First-principles data

Within PBEsol+U, the Sc2TiO5 (001) surface (space group Cmcm, No. 63) (10.0-Å-thick slab) (remark: doubtful: it includes the strain energy of another functional's geometry) is found to have a surface energy of 1.08 J/m2. A Ge-for-N substitution (Ge(N)) in PNF2 (space group Cmc2_1, No. 36) (1/8 substitution) was studied in r2SCAN+D3(BJ), where its substitution energy equals 4.03 eV.